Computed values

1. 4H-silicon carbide in P63mc, vanadium-on-Si substitution complexed with a C monovacancy, 4H polytype, charge -2, spin 1/2, on the hexagonal site of C and the quasi-cubic site of Si, about Cs symmetry, nucleus: V with 3 C at 2.12 to 2.26 Å and 3 Si at 2.49 to 2.59 Å, part of the defect and with the most spin: HSE06 (remark: transition-metal guests' couplings missed their lab check; the orbital term is left out, and may be large) A(⁵¹V) principal value (smallest in magnitude) -18.1 MHz, middle ⁵¹V HFC tensor eigenvalue (sorted by absolute value) -31.5 MHz, principal ⁵¹V hyperfine coupling constant of largest magnitude -236 MHz, core spin-polarization contribution to A_iso(⁵¹V) -291 MHz
2. wurtzite GaN with Zn on 8.33% of the cation sites and Hf on 8.33% of the cation sites, (0001) film at 0% biaxial strain, one quasi-random Ga40Zn4Hf4N48 cell, lowest unconstrained path found for polarization reversal in 48 formula units: r²SCAN (remark: not checked against measurements) ferroelectric switching barrier 97.9 meV per formula unit
3. 4H-SiC(11-20) with an overlayer of SiO2, Si atom (bonded to 2 O at 1.74 to 1.96 Å, 2 C at 1.93 to 1.99 Å and 1 Si at 2.38 Å; 1.7 Å from the defect's centre; 0.5 Å into the 4H-SiC from the interface) at a C vacancy (charge 0; 0.8 Å into the 4H-SiC from the interface) in a stack: r2SCAN ΔSCF on HSE06 geometries (remark: atoms' shifts narrowly missed their lab check; one small model of the interface; atoms move off their sites; the frozen core made Si's shifts 12% too large in test molecules) Si 2p BE shift (reference: mean peak position inside defect-free 4H-SiC) 0.66 eV
4. one adsorbed rhodium atom at a step with a triangular microfacet (B type) on the (111) surface of gold: transition-state theory on r2SCAN+rVV10 (remark: this method missed its lab check on barriers; the adatom is metastable, as it's lower once it enters or rearranges the surface; functionals disagree on its spin; the prefactor is assumed, and may be tenfold off; only a scale, as the barrier is under 3 kT) per-path rate constant for interlayer exchange down the step at 25 °C 1.8e+11 s⁻¹, per-path rate constant for interlayer exchange down the step at 100 °C 2.9e+11 s⁻¹, per-path rate constant for interlayer exchange down the step at 250 °C 5.1e+11 s⁻¹, per-path rate constant for interlayer exchange down the step at 400 °C 6.8e+11 s⁻¹
5. OH-terminated anatase TiO2(001) (4.7 terminal OH nm⁻²), Zr atom (in C8H26N4Zr; bonded to 4 N, and to 2 O of the surface) of reacted Zr(NMe2)4 (turned into C8H26N4Zr (with H2 from the slab, on O)), coverage = 0.78/nm2: r2SCAN ΔSCF on r2SCAN+rVV10 geometries (remark: not checked against measurements; the real surface's full reconstruction is left out; other products may be lower; less sure for a transition metal in a compound) zirconium 3d5/2 core-level binding energy shift relative to Zr with 4 N neighbours in gaseous Zr(NMe2)4 1.36 eV, initial-state part of the Zr 3d5/2 shift (relative to Zr bonded to 4 N in gaseous Zr(NMe2)4) 2.25 eV, final-state (screening) part of the Zr 3d5/2 shift (relative to Zr bonded to 4 N in gaseous Zr(NMe2)4) -0.89 eV
6. the reaction SiCl2* → SiCl* + Cl* on Si-terminated CoSi2(111) precovered with 10.8 O per nm², 1.12 nm² cell: rev-vdW-DF2 (remark: this method missed its lab check on clean surfaces' barriers; the layer has a lower arrangement that the search missed; the surface itself rearranges; the layer rearranges into a lower form than its reference; may include a further rebuilding of the surface; only an estimate, as no saddle converged) transition-state energy referenced to the vapor-phase reactant -1.48 eV, change in transition-state energy from the clean surface, with both energies relative to the gas 0.06 eV
7. splitting of Al(C2H5)3* into Al(C2H5)2* and C2H5* on the aluminum-terminated (110) face of Al3Ta already carrying 5.0 adsorbed iodine atoms per square nanometer, simulation cell of 1.4 nm² in the surface plane: r2SCAN+rVV10//rev-vdW-DF2 (remark: the same calculation in rev-vdW-DF2 missed its lab check on clean surfaces' barriers; an adsorbed state may be short-lived; the saddle has no imaginary mode on a rigid slab) energy barrier for the surface reaction from the adsorbed initial state 0.10 eV
8. antipolar orthorhombic (Pbca) Hf0.5Zr0.5O2 with Sr on 3.12% of the cation sites and compensating vacancies on 1.56% of the O sites, clamped to the polar phase's (001) plane at -3% biaxial strain, in its own lowest orientation, one quasi-random Zr16Hf15SrO63 cell: PBEsol (remark: not checked against measurements) minimum pseudocubic lattice parameter 4.889 angstrom, intermediate pseudo-cubic cell parameter 5.095 angstrom, longest pseudocubic axis 5.295 angstrom
9. thallium-doped Si3Ge (P-4m2) containing 3.8×10²⁰ cm⁻³ of substitutional Tl_Ge (3.12% of that sublattice), ordered alloy, neutral dopants in a periodic supercell, undoped r2SCAN lattice parameters, without SOC: HSE06 on r2SCAN geometries (remark: not checked against measurements) valence band maximum minus Fermi energy for the pristine crystal with an equal number of holes in the rigid-band picture 0.180 eV, rigid-band density of states at the Fermi level of the undoped host at the same hole concentration 3.4e+21 per eV per cm³
10. thulium-doped HfO2 in the polar Pca2_1 phase, Tm on 6.25% of cation sites with compensating V_O on 1.56% of O sites, zero external stress, single Hf30Tm2O63 SQS cell, concerted ferroelectric switching by O migration across the cation layers via Pbcm: HSE06 on r2SCAN+rVV10 geometries (remark: 4f levels left out) computed VBM–CBM gap (at the transition state) 4.7 eV
11. gas-phase reaction Ru(NH2)Cl3 + NH3 → Ru(NH2)2Cl2 + HCl: transition-state theory with Eckart tunneling on ωB97M-V//ωB97X-D3(BJ) (remark: this method missed its lab check on rates; the pair may be trapped as a complex) log₁₀ reaction probability per collision (100 °C, high-pressure limit) -5.7, log₁₀ reaction probability per collision (200 °C, high-pressure limit) -5.5, log₁₀ reaction probability per collision (300 °C, high-pressure limit) -5.3, log₁₀ reaction probability per collision (400 °C, high-pressure limit) -5.2
12. Hf0.5Zr0.5O2 (polar orthorhombic, No. 29) doped with Y and W on 6.25% and 3.12% of the cation sites respectively, zero external stress, single Zr15Hf14Y2WO64 SQS cell, concerted ferroelectric switching by O migration across the cation layers via Pbcm: r2SCAN+rVV10 mean anion displacement relative to the cations 0.701 angstrom, mean effective charge of an anion over its switching displacement -2.03 e